First-principles data

At the r2SCAN meta-GGA level, Zr4PtCu3 (Pmm2, #25) shows a plasma frequency of 2.34 eV, a rms Fermi velocity of 2.29 ×10⁵ m/s, a resistivity times mean free path of 23.5 ×10⁻¹⁶ Ω m², a lowest plasma frequency of 1.51 eV, a highest plasma frequency of 3.26 eV and a resistivity times mean free path along best axis of 13.0 ×10⁻¹⁶ Ω m².
According to r2SCAN with spin–orbit coupling, Sr3LaRhO6 (R-3c, #167) has a valence spin splitting of 0.00 meV, a valence spin splitting coefficient α of 0.00 eV Å, a conduction spin splitting of 0.00 meV and a conduction spin splitting coefficient α of 0.00 eV Å.
At the r2SCAN+rVV10 level, C14H13AgClN5O4 (P2_1/m, #11) shows an energy of formation of 0.02 eV per atom.
According to r2SCAN meta-GGA, Li4CaBi2 (R-3m, #166) has a mean Bader charge (Li) of 0.86 e, a mean Bader charge (Ca) of 1.41 e and a mean Bader charge (Bi) of -2.42 e.
At the r2SCAN meta-GGA level, BaSrAl2Si2 (P-3m1, #164) shows a permittivity at 633 nm (ε1) of 11 and a permittivity at 633 nm (ε2) of 6.6.
At the r2SCAN meta-GGA level, Cr2MnB2 (P4/mbm) shows a field gradient Vzz (Cr) of 1.15 ×10²¹ V/m², a field gradient's asymmetry (Cr) of 0.80, a quadrupole coupling size (Cr) of 4.17 MHz, a highest NQR line (Cr) of 2.30 MHz, a field gradient Vzz (Mn) of 1.07 ×10²¹ V/m² and a field gradient's asymmetry (Mn) of 0.72.
According to r2SCAN shifted to the HSE06 gap, YPTe (Pnma, #62) has a refractive index at long wavelengths of 3.68, an electronic permittivity of 13.6, a refractive index at 589 nm of 3.72, a birefringence at long wavelengths of 0.214, a birefringence at 589 nm of 0.311 and an onset of direct absorption at 1 per μm of 0.96 eV.
At the r2SCAN+U+rVV10 level, PuVCl5 (P2_1/m, #11) shows a net moment of 0.00 μB per atom.